First-principles data

- near-interface N_O plus F in an a-HfO$_2$/a-In$_2$O$_3$ stack, 2.3 Å into the amorphous In2O3 from interface 1: r2SCAN (remark: one site in one model; the glass itself may hold the carrier; includes a wider rearrangement of the stack; an unsure charge correction; the same calculation in HSE06 missed its lab check) transition level above valence band of amorphous In2O3 (+6/+4) 0.20 eV